Simulation summary

compound	case	functional	remark	result
subsurface H interstitial in Ru(10-11)	15.1 H/nm² adlayer (10 per cell), weakest-bound atom placed in its most stable position 2.15 to 4.3 Å beneath the surface, all others adsorbed	rev-vdW-DF2	-	H local vibrational mode (LVM) frequency, lowest of three, host frozen 805 cm^-1; ν_mid(H) (middle of 3 modes, fixed host) 923 cm^-1; highest of the three vibrational frequencies of H (host atoms fixed) 926 cm^-1
adsorbate-free GaN(10-10)	ordered monolayer of the carboxylic acid C9H18O2 (R-COOH → RCOO* + H*, R = octyl, H* on a surface anion), surface density 2.43 molecules per nm², 2 in each cell	rev-vdW-DF2	this kind of calculation missed its lab check; such changes were mostly too negative	coating-induced work function change Δφ from the vacuum level shift under flat-band conditions -1.18 eV